Calculated properties

Ti2NbSb2 (space group Cmc21, orthorhombic) by DFT-r2SCAN → Ti–Sb nearest-neighbor distance 2.71 Å, Nb–Sb nearest-neighbor distance 2.86 Å
ordered Sr0.5Ca1.5Si (space group Pmc21, orthorhombic) by r2SCAN + SOC → valence-band spin splitting 4 meV, spin-splitting coefficient α_VB 0.07 eV Å, CB spin splitting 0.00 meV
Eu5Si3O12F (space group P-1, triclinic) by DFT-r2SCAN → net spin moment 1.5 μ_B/atom
Na2ZnSiTe4 (space group I-42m, tetragonal) by r2SCAN+rVV10 shifted to the HSE06 gap → zero-frequency electronic refractive index 2.79, electronic part of the relative permittivity (ε_el) 7.79, refractive index at 589 nm 3.19, double refraction at long wavelengths 0.313, optical birefringence at 589 nm 0.442, E_onset (direct absorption, α = 1/μm) 2.03 eV
Ni8RuTe8 (space group Fm-3m) by DFT-r2SCAN → atomic volume 20 Å^3/atom
LuPtGe (space group Pnma, orthorhombic) by DFT-r2SCAN → CIELAB lightness L* 72, redness (a*) -2, b* 3, C*_ab 4
AgPdF6 (space group P-1, triclinic) by DFT-r2SCAN → Bader partial charge averaged over Ag sites 1.36 e, Bader partial charge averaged over Pd sites 1.90 e, Bader partial charge averaged over F sites -0.54 e
RhBiP (space group P21/c, monoclinic) by DFT-r2SCAN → real relative permittivity (n² − k²) at 633 nm 19, absorptive part ε_2 of the complex permittivity for 633 nm light 23
ScCu4Zn2Al (space group R-3m, rhombohedral) by DFT-r2SCAN → absorption cross section per particle volume (C_abs/V) for a small sphere immersed in water, 400 to 700 nm 17 μm²/μm³, absorption cross section per particle volume (C_abs/V) for a small sphere immersed in water, 700 to 1350 nm 5.4 μm²/μm³
Ca8Au3As2 (space group Cmmm, orthorhombic) by DFT-r2SCAN → Fermi-level DOS projected onto Ca 3d orbitals (per eV per Ca atom) 0.40, Fermi-level DOS projected onto Au 5d orbitals (per eV per Au atom) 0.033, Fermi-level DOS projected onto As 4s orbitals (per eV per As atom) 0.006, Fermi-level DOS projected onto As 4p orbitals (per eV per As atom) 0.14
SmPt3B (space group P4mm) by DFT-r2SCAN → Fermi-level DOS including spin-orbit effects 0.14 per eV per atom
LiPd2Al4 (space group R-3m, rhombohedral) by DFT-r2SCAN → ΔE_f -0.7 eV atom⁻¹